Calculated properties

SrRhNiGa2(100) slab (I-4m2), 4.1 Å film / r²SCAN / average nearest-neighbor distance 2.539 angstrom / z_max − z_min of the slab's atomic positions 2.599 angstrom / shortest interatomic distance d_min 2.415 angstrom
TaRuCu2(100) slab (I4/mmm), 5.4 Å film / r²SCAN / average nearest-neighbor distance 2.526 angstrom / z_max − z_min of the slab's atomic positions 3.639 angstrom / shortest interatomic distance d_min 2.494 angstrom
elemental ruthenium (Ru), (10-11) surface, 6.1 Å film / r²SCAN / average nearest-neighbor distance 2.559 angstrom / z_max − z_min of the slab's atomic positions 4.276 angstrom / shortest interatomic distance d_min 2.531 angstrom
Ag5Cu3(11-20) slab (R3m), 4.2 Å film / r²SCAN / average nearest-neighbor distance 2.602 angstrom / z_max − z_min of the slab's atomic positions 2.851 angstrom / shortest interatomic distance d_min 2.313 angstrom
Au4Al3(110) slab (I4/mmm), 7.3 Å film / r²SCAN / average nearest-neighbor distance 2.605 angstrom / z_max − z_min of the slab's atomic positions 5.136 angstrom / shortest interatomic distance d_min 2.560 angstrom
CuGePSe(11-20) slab (R3m), 13.4 Å film / r²SCAN / average nearest-neighbor distance 2.287 angstrom / z_max − z_min of the slab's atomic positions 12.40 angstrom / shortest interatomic distance d_min 2.204 angstrom
Sc2PtSn (P4/mmm), (110) surface, 4.6 Å film / r²SCAN / average nearest-neighbor distance 2.766 angstrom / z_max − z_min of the slab's atomic positions 2.663 angstrom / shortest interatomic distance d_min 2.646 angstrom
LaY5As6 (C2/m), (010) surface, 18.5 Å film / r²SCAN / average nearest-neighbor distance 2.880 angstrom / z_max − z_min of the slab's atomic positions 16.86 angstrom / shortest interatomic distance d_min 2.792 angstrom
Rb2RhF6(11-20) slab (P-3m1), 8.8 Å film / r²SCAN / average nearest-neighbor distance 2.118 angstrom / z_max − z_min of the slab's atomic positions 8.424 angstrom / shortest interatomic distance d_min 1.866 angstrom
Hf2ZnC (P63/mmc), (10-10) surface, 8.4 Å film / r²SCAN / average nearest-neighbor distance 2.309 angstrom / z_max − z_min of the slab's atomic positions 6.756 angstrom / shortest interatomic distance d_min 2.176 angstrom
MgBe2N2(10-11) slab (P-3m1), 11.4 Å film / HSE / average nearest-neighbor distance 1.821 angstrom / z_max − z_min of the slab's atomic positions 9.947 angstrom / shortest interatomic distance d_min 1.679 angstrom
TiSe, (11-20) film, about 8 Å thick, with Te for the outermost Se / GGA-PBEsol / average nearest-neighbor distance 2.521 angstrom / distance between the outermost atomic planes 7.707 angstrom / substituent–host NN distance in the slab 2.718 angstrom
SrLa4Ag5, (110)-oriented slab, about 8 Å thick, with Zn for the outermost Ag / GGA-PBEsol / average nearest-neighbor distance 3.162 angstrom / distance between the outermost atomic planes 5.575 angstrom / substituent–host NN distance in the slab 3.046 angstrom
NbVO5(100) slab (P4/nmm), 13.5 Å film / HSE / average nearest-neighbor distance 1.709 angstrom / z_max − z_min of the slab's atomic positions 12.98 angstrom / shortest interatomic distance d_min 1.566 angstrom
SrMgAu (Pnma), (001) surface, 17.8 Å film / r²SCAN / average nearest-neighbor distance 2.936 angstrom / z_max − z_min of the slab's atomic positions 16.89 angstrom / shortest interatomic distance d_min 2.715 angstrom
AsP (R-3m), sheet, 2 layers / r2SCAN+D3(BJ) / average nearest-neighbor distance 2.367 angstrom / distance between the outermost atomic planes 6.163 angstrom / mean spacing of neighbouring layers 4.864 angstrom
Sr2NbO4 (I4/mmm), (100) surface, 10.0 Å film / r²SCAN / average nearest-neighbor distance 2.134 angstrom / z_max − z_min of the slab's atomic positions 8.071 angstrom / shortest interatomic distance d_min 1.974 angstrom
Mg2CdZnTe4(11-20) slab (R3m), 6.7 Å film / HSE / average nearest-neighbor distance 2.706 angstrom / z_max − z_min of the slab's atomic positions 5.025 angstrom / shortest interatomic distance d_min 2.594 angstrom
NbSeSI2 (P-1), sheet, 2 layers / HSE06+D3 / average nearest-neighbor distance 2.528 angstrom / distance between the outermost atomic planes 11.51 angstrom / mean spacing of neighbouring layers 7.168 angstrom
Mg5ZnGa6(001) slab (Immm), 6.3 Å film / r²SCAN / average nearest-neighbor distance 2.849 angstrom / z_max − z_min of the slab's atomic positions 4.378 angstrom / shortest interatomic distance d_min 2.771 angstrom
Rh5Cu(010) slab (C2/m), 3.8 Å film / r²SCAN / average nearest-neighbor distance 2.555 angstrom / z_max − z_min of the slab's atomic positions 1.945 angstrom / shortest interatomic distance d_min 2.543 angstrom
KScS2 (R-3m), (11-20) surface, 9.5 Å film / HSE / average nearest-neighbor distance 2.666 angstrom / z_max − z_min of the slab's atomic positions 8.472 angstrom / shortest interatomic distance d_min 2.435 angstrom
La3Rh2In3 (P-62m), (10-10) surface, 13.2 Å film / r²SCAN / average nearest-neighbor distance 2.864 angstrom / z_max − z_min of the slab's atomic positions 12.34 angstrom / shortest interatomic distance d_min 2.712 angstrom
TiTaIr2(110) slab (P4/mmm), 4.1 Å film / r²SCAN / average nearest-neighbor distance 2.625 angstrom / z_max − z_min of the slab's atomic positions 2.211 angstrom / shortest interatomic distance d_min 2.601 angstrom
Pd3Cu2(101) slab (P4/mmm), 10.8 Å film / r²SCAN / average nearest-neighbor distance 2.568 angstrom / z_max − z_min of the slab's atomic positions 10.27 angstrom / shortest interatomic distance d_min 2.477 angstrom
TiNiGeSi(100) slab (Pmn21), 3.8 Å film / r²SCAN / average nearest-neighbor distance 2.401 angstrom / z_max − z_min of the slab's atomic positions 2.442 angstrom / shortest interatomic distance d_min 2.318 angstrom
FeNi2(101) slab (I41/amd), 10.3 Å film / r²SCAN / average nearest-neighbor distance 2.424 angstrom / z_max − z_min of the slab's atomic positions 9.844 angstrom / shortest interatomic distance d_min 2.353 angstrom
InGa3N2Sb2(010) slab (Cm), 9.5 Å film / r²SCAN / average nearest-neighbor distance 2.138 angstrom / z_max − z_min of the slab's atomic positions 8.880 angstrom / shortest interatomic distance d_min 1.856 angstrom
RhCoZnAl (F-43m), (110) surface, 6.2 Å film / r²SCAN / average nearest-neighbor distance 2.491 angstrom / z_max − z_min of the slab's atomic positions 4.426 angstrom / shortest interatomic distance d_min 2.464 angstrom
BaAu (Pnma), (100) surface, 12.4 Å film / GGA-PBEsol / average nearest-neighbor distance 3.134 angstrom / z_max − z_min of the slab's atomic positions 11.08 angstrom / shortest interatomic distance d_min 2.997 angstrom
FeCo3Pt(010) slab (P21/m), 3.6 Å film / r²SCAN / average nearest-neighbor distance 2.392 angstrom / z_max − z_min of the slab's atomic positions 1.926 angstrom / shortest interatomic distance d_min 2.343 angstrom
Ca3Ag2Zn(101) slab (P4/mmm), 13.8 Å film / r²SCAN / average nearest-neighbor distance 3.090 angstrom / z_max − z_min of the slab's atomic positions 12.53 angstrom / shortest interatomic distance d_min 2.917 angstrom